Calculated properties

formula	system	theory	remark	Ga 1s XPS binding energy shift (initial-state approximation) referenced to the mean of all Ga sites in the defect-free film [eV]	ΔE_B(Ga 1s, initial state) with respect to the same site in the defect-free cell [eV]
amorphous form of InGaZnO4	Ga atom (bonded to 4 O; 3.95 Å from the defect) at interstitial H (charge +1; as a hydroxyl; nearest metals Ga at 2.5 Å, Ga at 2.6 Å, In at 2.6 Å, Ga at 2.9 Å and Zn at 3.1 Å)	r²SCAN	not checked against measurements; a learned potential made the glass; without the cell's charged background, about 0.2 eV higher per unit of positive charge; with the core hole its sign may differ	0.28	0.08